| Formula | Case | Functional | Remark | Potential energy (relative to the slab at rest and the projectile far away) [eV] |
|---|---|---|---|---|
| initially bare Si(100), with buckled dimers (p(2×2)), after adding 10.2 Cl per nm² | one impact of a neutral 35 eV Ar atom, incident along the normal, on a line that passes 1.55 Å from Cl 0.7 Å below the top and 1.81 Å from Cl 1.9 Å below the top, slab at 0 K, at the moment of the greatest force on the projectile | PBEsol on r2SCAN geometries | not checked against measurements; one trajectory, not a mean | 8.14 |